Calculated properties

LiGaO2 (lithium gallate) (space group I-42d, no. 122), neutral Vac_Li defect, 32-atom cell, from the pure elements
functional: r2SCAN
formation energy: 5.60 eV

Mg2Pb2Se3Te(010) (space group P1, no. 1), 10.4 Å film
functional: HISS+SOC
remark: doubtful: the cell's symmetry or starting geometry may have kept it from a lower structure
EA: 4.11 eV

PbO (lead(II) oxide) (space group P6_3mc, no. 186)
functional: r2SCAN
direction-averaged hole mass m_h (harmonic mean): 1.265 m_e

Hf3ZrS8 (space group R-3m, no. 166)
functional: HSE06+D3
V/N: 23.3 Å^3/atom

Ca2PbI6 (space group P-31m, no. 162), neutral Vac_I defect, 27-atom cell, from the pure elements
functional: r2SCAN+D3(BJ)
formation energy: 3.44 eV

Zr2Ti4MoN7(100) (space group C2/m, no. 12), 9.6 Å film
functional: MS0
remark: doubtful: it includes the strain energy of another functional's geometry
surface energy per unit area: 2.08 J/m²

LaYAl2(110) (space group P4/mmm, no. 123), 15.5 Å film
functional: PBEsol
DOS near E_F (about ±0.2 eV): 0.537 states/eV per atom

Pb3Cd3S4Se2 (space group Cm), neutral S-on-Se antisite (next to 3 Cd and 1 Pb), 36-atom cell, from the pure elements
functional: r2SCAN
formation energy: -0.14 eV

Ca2IrRhAl (space group Imm2, no. 44)
functional: PBEsol+DMFT
maximum long-time d-shell magnetic moment in the paramagnetic phase: 0.029 μB
max. instantaneous d moment: 1.035 μB
ratio of the quasiparticle effective mass to the band mass: 1.028

YRhAu2(100) (space group I-4m2, no. 119), 12.5 Å film
functional: r2SCAN+SOC
DOS near E_F (about ±0.2 eV): 0.389 states/eV per atom

Hf3Au4 (space group I4/mmm, no. 139)
functional: r2SCAN
calculated E_gap: 0.00 eV

PdNiGe (space group P4/nmm, no. 129), As_Ge defect, 1 in 8
functional: r2SCAN
DOS near E_F (about ±0.4 eV): 0.308 states/eV per atom

LuSeO3Cl(010) (space group Pnma, no. 62), 3.4 Å film
functional: HISS
calculated direct band gap: 6.981 eV

Mg2Ir3Zn3(010) (space group Amm2, no. 38), 17.8 Å film
functional: SCAN+rVV10
remark: doubtful: it includes the strain energy of another functional's geometry
surface energy per unit area: 1.80 J/m²

KLiS (space group P63/mmc), (11-20) surface, 10.4 Å film
functional: r2SCAN+D3(BJ)-ATM
ionization energy: 4.44 eV

Mg2Ni3As (space group P63/mmc), Ag substituting for Mg, 1 in 12
functional: PBEsol
ΔE_sub: 0.86 eV

MgRhZn, slab model of the (001) surface, about 14 Å thick (on the ordered crystal's own axes), with Ag for the outermost Mg
functional: WC
DOS near E_F (about ±0.2 eV): 0.370 states/eV per atom

Ra2FeTaO6 (space group Fm-3m, no. 225), neutral Vac_O defect, 40-atom cell
functional: r2SCAN
remark: not the ground state
total magnetic moment per cell: 18 μB
highest spin moment of any atom: 4.002 μB

Ti3InS6 (space group R-3)
functional: r2SCAN
remark: doubtful
DOS near E_F (about ±0.4 eV): 0.394 states/eV per atom

SrAu2Zn2(100) (space group I4/mmm, no. 139), 6.3 Å film
functional: HSE06
remark: doubtful
DOS near E_F (about ±0.2 eV): 0.339 states/eV per atom

HfTiCu2Si4 (space group P4mm, no. 99)
functional: PBEsol
V/N: 14.1 Å^3/atom

NiGaF6 (space group R-3, no. 148), Zn_Ga defect, 1 in 4
functional: LDA
remark: doubtful: it includes the strain energy of another functional's geometry
ΔE_sub: 2.21 eV

Ag4Cu5 (space group P3m1, no. 156)
functional: EAM (force field)
Hill shear modulus: 30.83 GPa
Young's modulus E in the Hill approximation: 84.67 GPa
C11: 161.4 GPa
C12: 86.29 GPa
C13: 81.49 GPa
C33: 180.1 GPa

Cs2KInCl6 (space group Fm-3m, no. 225), Pb_In defect, 1 in 4
functional: r2SCAN
unit-cell edge length a: 11.06 Å
average bond length at the dopant site (6 nearest neighbors): 2.658 Å
change in average atomic volume: 2.317 %